At the r2SCAN+rVV10 level, tetragonal BiPa<sub>2</sub>Pd<sub>2</sub> [No. 127] shows a net magnetization of 0.00 μB/atom.

At the DFT (PBEsol) level, tetragonal AsORuY [No. 129] shows a net magnetization of 0.00 μB/atom.

At the r2SCAN meta-GGA level, orthorhombic KLaNb<sub>4</sub>O<sub>12</sub> [No. 49] shows a net magnetization of 0.00 μB/atom.

According to r2SCAN meta-GGA, triclinic Ag<sub>3</sub>HgO<sub>4</sub>V [No. 1] has a net magnetization of 0.00 μB/atom.

According to r2SCAN+rVV10, rhombohedral AgI<sub>2</sub>N<sub>2</sub>Zr<sub>2</sub> [No. 166] has a net magnetization of 0.00 μB/atom.

At the r2SCAN+rVV10 level, tetragonal GaInTe<sub>5</sub> [No. 82] shows a net magnetization of 0.00 μB/atom.

According to optB86b-vdW, rhombohedral Au<sub>3</sub>KNa<sub>2</sub>P<sub>2</sub> [No. 166] has a net magnetization of 0.00 μB/atom.

At the r2SCAN+rVV10 level, monoclinic P<sub>4</sub>PdS<sub>5</sub> [No. 8] shows a net magnetization of 0.00 μB/atom.